DFT results

When Ni<sub>2</sub>Lu<sub>5</sub>Sb (I4/mcm, #140) is calculated with r2SCAN, the theoretical electronic band gap is 0.0 eV. When Ga<sub>2</sub>CuPN<sub>4</sub> (I-4, #82) is calculated with DD-r2SCANH with spin-orbit coupling, the theoretical electronic band gap is 2.7 eV. When Ca<sub>2</sub>BaF<sub>6</sub> (Immm, #71) is calculated with HSE06, the theoretical electronic band gap is 8.9 eV. When AsPTe<sub>3</sub> (P1, #1) is calculated with HSE06+D3, the theoretical electronic band gap is 0.2 eV.